First-principles data

HSE06 predicts that Al on Zr's site in monoclinic ZrO2 in P21/c (charge +1, spin 1, about C1 symmetry, nucleus: Zr with 7 O at 2.03 to 2.28 Å, 2.28 Å from the atom with the most spin) (remark: a lower, rearranged state exists; the isotropic part is numerically unsure by about 3 MHz; the isotropic part lacks core polarization) has an isotropic ⁹¹Zr HFCC of 9.40 MHz.